Calculated properties

Ti3P-type Ta3Ge, Ni_i center; r2SCAN; binding energy Eb of one inserted Ni atom -1.96 eV; relaxation volume of one Ni interstitial 13.3 Å³; net spin moment change of the simulation cell after inserting one nickel atom 0.00 Bohr magnetons
NaPrSe2 [R-3m], interstitial Ni; r2SCAN+rVV10 (remark: 4f moments left out); binding energy Eb of one inserted Ni atom -1.44 eV; relaxation volume of one Ni interstitial 6.6 Å³; net spin moment change of the simulation cell after inserting one nickel atom 0.00 Bohr magnetons
orthorhombic Hf2TiN [Immm], Ni_i center; r2SCAN; binding energy Eb of one inserted Ni atom -1.59 eV; relaxation volume of one Ni interstitial 13.0 Å³; net spin moment change of the simulation cell after inserting one nickel atom 0.00 Bohr magnetons
monoclinic MgMo2O7 [P21/c], Ni_i center; r2SCAN; binding energy Eb of one inserted Ni atom -1.69 eV; relaxation volume of one Ni interstitial -1.8 Å³; net spin moment change of the simulation cell after inserting one nickel atom 0.00 Bohr magnetons
FeGa [R-3m], interstitial Ni; r2SCAN; binding energy Eb of one inserted Ni atom -0.52 eV; relaxation volume of one Ni interstitial 12.7 Å³; net spin moment change of the simulation cell after inserting one nickel atom 0.31 Bohr magnetons
Ti5VC5 [C2/m], interstitial Ni; r2SCAN; binding energy Eb of one inserted Ni atom -2.59 eV; relaxation volume of one Ni interstitial 9.0 Å³; net spin moment change of the simulation cell after inserting one nickel atom 0.00 Bohr magnetons
InN, Ni_i center; r2SCAN; binding energy Eb of one inserted Ni atom -2.81 eV; relaxation volume of one Ni interstitial 12.6 Å³; net spin moment change of the simulation cell after inserting one nickel atom 0.29 Bohr magnetons
tetragonal Fe5AlSi4 [P4/mmm], Ni_i center; r2SCAN (remark: with the framework broken); binding energy Eb of one inserted Ni atom -5.14 eV